Calculated properties

When Fe2Co4InSi in R-3m is calculated with PBE, the formation energy is -0.15 eV per atom.